| Formula | Space group | System | Theory | Result | observed |
|---|---|---|---|---|---|
| Ti2AlC MAX phase | - | - | DFT (PBEsol) | calculated VBM–CBM gap 0.00 eV | band gap = 0 eV (MAX phase, a metal, no gap) |
| hafnium zirconium oxide HfZrO4 | #51 | SL with (m, n) = (2, 2) | PET-MAD-S 1.6 (machine-learned potential) | volume 14.2 Å3/atom | - |
| ZnCdSeTe | #25 | SL with (m, n) = (1, 1) | DFT (PBEsol) | mean separation ⟨d⟩ between zinc and its 4 closest neighbors 2.552 Å | - |
| intermetallic NiPd | #187 | SL with (m, n) = (3, 3) | PET-OMat-S (machine-learned potential) | volume 13.3 Å3/atom | - |